With hybrid DFT (HSE06), we obtain for CaCoTi2O6 (P4_2/nmc) (remark: the magnetic order is undecided) a maximum atomic magnetic moment μ_max of 2.58 Bohr magnetons, a volume magnetization μ0M of 0.00 T and a magnetic energy difference ΔE = E_other − EFM (lowest-energy other order) of 0.0 meV per magnetic atom.
Calculations on the (104) surface of Fe3Cu3Zn2 (P4/mmm) with DFT (r2SCAN) yield a surface energy of 1.80 J/m^2.
With DFT (r2SCAN), we obtain for Nb2BN (Cmcm) a ρ_calc of 7.92 g/cm³, a formation energy with respect to competing phases of 33 meV/atom, a cohesive energy per atom of 7.02 eV atom⁻¹ and a total DOS at the Fermi energy of 0.26 per eV per atom. Experimentally, it has a density of 7.85 g/cm³ (orthorhombic, powder, X-ray density, nitrogen-deficient Nb2BN(1-x), X-ray diffraction).
Calculations on a (0 0 1)-oriented surface of K6Ca4Mn10Sn3Sb7 (P4mm) with DFT-PBEsol yield a surface energy of 0.10 J/m^2.